{"compound": "the gas-phase dissociative electron attachment e⁻ + Sn(OEt) → Sn⁻ + OEt", "method": "CCSD(T)//ωB97X-D3(BJ)", "remark": "not checked against measurements; a structure keeps a stray imaginary mode", "thermochemical threshold energy at 0 K [eV]": 1.95}
{"compound": "gas-phase dissociative electron attachment e⁻ + Zr(MeCp)2Me → Zr(MeCp)Me + MeCp⁻", "method": "PBE0-D3(BJ)//ωB97X-D3(BJ)", "remark": "not checked against measurements", "thermochemical threshold energy at 0 K [eV]": 3.01}